- silver(I) selenate [P31m]: DFT-HSE06 computed VBM–CBM gap 2.41 eV